formula; symmetry; functional; avg. NN distance at the Ti site (12 neighbors) [Å]
Cu8Ti3; C2/m; DFT-r2SCAN; 2.635
TiPtGe; P2_1/m; DFT-r2SCAN; 2.773
Ti2Ni2Zn3; C2/m; DFT-r2SCAN; 2.759